DFT results

HSE06@PBE predicts that a (010) film of InAl2P3 (about 12 Å thick ({110} on the underlying cubic axes)) has a computed energy gap of 1.8 eV.